Simulation summary

monoclinic ordered AgAlTe0.5S1.5 [C2]; r²SCAN; shear modulus of elasticity: 19 GPa; E-modulus: 51 GPa
tetragonal ScC [I4/mmm]; r²SCAN; shear modulus of elasticity: 58 GPa; E-modulus: 150 GPa
orthorhombic NiGdSi3 [Cmmm]; r²SCAN+rVV10; shear modulus of elasticity: 95 GPa; E-modulus: 229 GPa
tetragonal Pt4Mo [I4/m]; r²SCAN; shear modulus of elasticity: 116 GPa; E-modulus: 307 GPa
Sc3Ti5N8 [R-3m]; r²SCAN; shear modulus of elasticity: 195 GPa; E-modulus: 469 GPa
Sc4Sb3S [Cmmm]; GGA-PBEsol; shear modulus of elasticity: 44 GPa; E-modulus: 112 GPa
TaNb4C5 [Immm]; r²SCAN; shear modulus of elasticity: 218 GPa; E-modulus: 532 GPa
Sc3MgIn4 [I4/mmm]; GGA-PBEsol; shear modulus of elasticity: 43 GPa; E-modulus: 108 GPa
HfZrTi2P2 [I4mm]; r²SCAN; shear modulus of elasticity: 94 GPa; E-modulus: 236 GPa
cubic GaPr4Se3 [Pm-3m]; r²SCAN; shear modulus of elasticity: 42 GPa; E-modulus: 106 GPa
tetragonal Sn2Sc2Sr2O [I4/mmm]; r²SCAN+rVV10; shear modulus of elasticity: 41 GPa; E-modulus: 100 GPa
monoclinic VNiO4 [C2/m]; r²SCAN; shear modulus of elasticity: 59 GPa; E-modulus: 156 GPa
tetragonal ZrSiSe [P4/nmm]; r²SCAN+rVV10; shear modulus of elasticity: 73 GPa; E-modulus: 179 GPa
TiTa3 [Fm-3m]; r²SCAN; shear modulus of elasticity: 43 GPa; E-modulus: 118 GPa
orthorhombic InAu3 [Pmmn]; r²SCAN; shear modulus of elasticity: 19 GPa; E-modulus: 53 GPa
Cr5O12 [Pbcn]; r²SCAN+U; shear modulus of elasticity: 51 GPa; E-modulus: 122 GPa
CdIn3AsTe4 [P1]; r²SCAN+rVV10; shear modulus of elasticity: 17 GPa; E-modulus: 44 GPa
olivine-type Mg2SiS4; r²SCAN+rVV10; shear modulus of elasticity: 34 GPa; E-modulus: 87 GPa
cubic Al2Ni6Zr3 [Im-3m]; r²SCAN; shear modulus of elasticity: 82 GPa; E-modulus: 209 GPa
tetragonal NbZrSi [I4/mmm]; GGA-PBEsol; shear modulus of elasticity: 63 GPa; E-modulus: 167 GPa
tetragonal Sc2La2O [P4/mmm]; r²SCAN; shear modulus of elasticity: 45 GPa; E-modulus: 109 GPa
monoclinic Pd7Sc3Si4 [C2/m]; r²SCAN; shear modulus of elasticity: 59 GPa; E-modulus: 157 GPa
cubic InCu2Tb [Fm-3m]; r²SCAN+rVV10; shear modulus of elasticity: 47 GPa; E-modulus: 122 GPa
monoclinic GaZnAgTe3 [Cm]; r²SCAN+rVV10; shear modulus of elasticity: 19 GPa; E-modulus: 52 GPa
Eu2RhH6 [Fm-3m]; r²SCAN; shear modulus of elasticity: 29 GPa; E-modulus: 74 GPa
tetragonal FeSrO4 [I41/a]; r²SCAN; shear modulus of elasticity: 28 GPa; E-modulus: 74 GPa
hexagonal Al3RuSc2 [P63/mmc]; r²SCAN; shear modulus of elasticity: 75 GPa; E-modulus: 187 GPa
LiGaO2 [Pna21]; r²SCAN+rVV10; shear modulus of elasticity: 50 GPa; E-modulus: 128 GPa
hexagonal Ni2Co3Y [P6/mmm]; r²SCAN; shear modulus of elasticity: 43 GPa; E-modulus: 116 GPa
Cu3N [Pm-3m]; r²SCAN; shear modulus of elasticity: 41 GPa; E-modulus: 112 GPa
tetragonal Ga2Sc4O [I4/mmm]; r²SCAN; shear modulus of elasticity: 60 GPa; E-modulus: 149 GPa
orthorhombic Sc2SeO6 [P212121]; r²SCAN; shear modulus of elasticity: 86 GPa; E-modulus: 221 GPa